amorphous InGaZnO4 (cooled at 3 K/ps), In atom (neighbours O at 2.13, 2.14, 2.15, 2.27 and 2.28 Å; H at 1.90 Å; nearest metal Ga at 3.12 Å; 1.9 Å from the defect) at interstitial H (charge -1; as H on metal; nearest metals In at 1.9 Å, Zn at 1.9 Å, Zn at 2.5 Å, In at 3.2 Å and In at 3.3 Å) by HSE06 ΔSCF on r²SCAN geometries (remark: not checked against measurements; a learned potential made the glass; usually not the lowest form at this charge; includes a lasting rearrangement of the glass; without the cell's charged background, about 0.2 eV higher per unit of positive charge) → core-level In 3d binding-energy shift (relative to its element's mean in the defect-free film) -0.37 eV
the reaction Ni(dmap)2* → Ni(dmap)* + dmap* on Al/Ni-terminated NiAl(110), dmap: 1-dimethylamino-2-propoxide by rev-vdW-DF2 (remark: this method missed its lab check; the barrier may be far too high, as the path may not begin at the reactant's lowest pose; DFT didn't follow the whole path) → activation barrier from the adsorbed reactant 0.73 eV, energy of the transition state relative to the gas-phase reactant -1.29 eV
Re(0001) with 8.6×10¹⁴ O/cm² on its terrace, etch step *ReO + *O → ReO2(g) (the Re is an adatom, and takes O from the terrace), 1.05 nm² cell by rev-vdW-DF2//r²SCAN+rVV10 (remark: not checked against measurements; a structure isn't fully relaxed; the open-shell product is less sure) → desorption energy of the gaseous product 4.67 eV
Mo(NH2)F2* → Mo(HF)(NH)F* on the Mo/N-terminated β-Mo2N(001) surface by harmonic transition-state theory on rev-vdW-DF2 (remark: this method missed its lab check on barriers) → log10 of the forward rate constant in s⁻¹ (200 °C) -2.0, log10 of the forward rate constant in s⁻¹ (300 °C) 0.7, log10 of the forward rate constant in s⁻¹ (400 °C) 2.6, log10 of the backward rate constant in s⁻¹ (300 °C) 10.8
α-cristobalite SiO2(101) with 4.9 single silanols per nm², band of the Si-O stretch of OH bonded to Si (mixed with the motion of the slab's own bonds; the higher in wavenumber of 2 such; one mode per cell) at the reacting site after the step O-H* + SiMe2(NMe2)2 → O-SiMe(NMe2)2* + CH4, 1.6 nm² cell by DFT (PBEsol) (remark: not checked against measurements; the product may have lower forms; rough, from few k-points) → infrared intensity (per cell, summed over both in-plane directions) 34 km/mol
wurtzite AlN (P63mc), Ru on Al's site, net spin 2 μB at charge -1 and 3 μB at charge -2 by r2SCAN meta-GGA (remark: the spin is unsure) → mass-weighted displacement ΔQ between the charge states (-1/-2) 5.60 amu^½ Å, largest displacement of an atom between the charge states (-1/-2) 0.50 Å
Re-doped 2H-MoTe2 monolayer (free-standing) with Re replacing Mo and a neighbouring adsorbed H atom by rev-vdW-DF2 (remark: the same atoms are lower as another defect; a lower bound, as the guest's own compounds aren't counted; not checked against measurements) → formation energy when neutral (Mo-rich, with Re from hcp Re and H from H2 gas) 2.94 eV, formation energy when neutral (Te-rich, with Re from hcp Re and H from H2 gas) 2.41 eV
the reaction Al(CH3CH(CH2)CH3)2(CH2CHCH2)* → Al(CH3CH(CH2)CH3)2* + CH2CHCH2* on Al/Co-terminated CoAl(110) by optB88-vdW//rev-vdW-DF2 (remark: this method puts whole depositions too far uphill; a bond is so stretched that an adsorbate may be little more than its pieces; the program warned about an electronic state) → reaction energy (each species adsorbed separately) -0.24 eV
the reaction OSiO* → SiO* + O* on Mo(321) by harmonic transition-state theory on optB88-vdW//rev-vdW-DF2 (remark: the same calculation in rev-vdW-DF2 missed its lab check on barriers) → log10 of the forward rate constant in s⁻¹ (200 °C) 9.7, log10 of the forward rate constant in s⁻¹ (300 °C) 10.3, log10 of the forward rate constant in s⁻¹ (400 °C) 10.7, log10 of the backward rate constant in s⁻¹ (300 °C, per site at unit coverages) 3.0
diamond cubic silicon (Fd-3m, #227), substitutional Sb paired with the F interstitial, charge 0, atom: Si with 1 F at 1.76 Å, 3 Si at 2.36 Å and 1 Sb at 2.71 Å, 1.8 Å from the defect by r²SCAN ΔSCF (remark: such values missed their lab check; one k-point can split like atoms by about 0.3 eV; the frozen core may make Si's shifts 10 to 20% too large) → core-level Si 2p binding-energy shift (relative to the perfect crystal) 0.57 eV, initial-state part of the Si 2p shift (relative to the perfect crystal) 0.48 eV, final-state (screening) part of the Si 2p shift (relative to the perfect crystal) 0.09 eV
amorphous In-Ga-Zn-O (In:Ga:Zn = 1:2:1), Zn atom (neighbours O at 1.90, 1.94 and 1.99 Å; nearest metal Zn at 2.91 Å; 1.95 Å from the defect) at an O vacancy holding one H (charge 0; as H on metal; the missing O was bonded to 2 In, 1 Ga and 1 Zn; nearest metals In at 1.7 Å, Zn at 1.9 Å, Ga at 2.5 Å, In at 2.7 Å and Zn at 3.9 Å) by HSE06 on r²SCAN geometries (remark: not checked against measurements; a learned potential made the glass; the isotropic part lacks core polarization; this form is never the stable one in HSE06) → isotropic ⁶⁷Zn hyperfine coupling 174 MHz, principal ⁶⁷Zn hyperfine value (smallest in size) 165 MHz, principal ⁶⁷Zn hyperfine value (middle in size) 167 MHz, principal ⁶⁷Zn hyperfine value (largest in size) 191 MHz
NH2- and NH-covered beta-phase Si3N4(0001) (6.0 and 6.0 per nm², respectively), surface Si atom (bonded to 3 N, and to O of the adsorbate; 1.4 Å below the adsorbate-free surface's top heavy atom) beside reacted HCHO (turned into CH4NO (with NH2 from the slab, on Si)), coverage 0.67 per nm² by r²SCAN ΔSCF on r²SCAN+rVV10 geometries (remark: its lab check passed, but had no case like this; other products may be lower) → core-level Si 2p3/2 binding energy (from the vacuum level of the adsorbate-free surface, calibrated to one measured line) 105.01 eV, core-level Si 2p3/2 binding-energy shift (relative to the substrate's own line) 0.34 eV, initial-state part of the Si 2p3/2 shift (relative to the substrate's own line) 0.10 eV, final-state (screening) part of the Si 2p3/2 shift (relative to the substrate's own line) 0.24 eV